| Compound | Symmetry | Functional | Electronic density of states near the Fermi level (within about 0.2 eV) [states/eV per atom] | Spin polarisation of the electronic states near the Fermi level [%] | Maximum local spin moment [μB] |
|---|---|---|---|---|---|
| RuZrBa2O6 | Fm-3m | PBEsol | 0.259 | -88.35 | 1.371 |